First-principles data

Niobium replacing titanium (13-fold site) in Ti9In3O2 (P-3m1) (site fraction 1/18) was studied in r²SCAN, where its energy of substitution equals 0.2 eV. Neutral interstitial hydrogen in Nb3W5 (Im-3m) (32-atom simulation cell) was studied in r²SCAN, where its DOS near EF (about ±0.4 eV) equals 0.463 states/eV per atom.